GaInN2 [No. 166] / GGA-PBEsol (remark: doubtful) / static dielectric constant ε0 49.0
As4S3Se3, two-dimensional (2D) nanosheet, lattice parameters set to Sb4S3Se3 values / GGA-PBE (remark: doubtful) / E_vac − E_VBM 5.70 eV